Computed values

Formula, Space group, System, Functional, Workfunction [eV]
Pd₁₃Si₂(010), "P-1, triclinic", 12.0 Å thick layer, WC, 4.75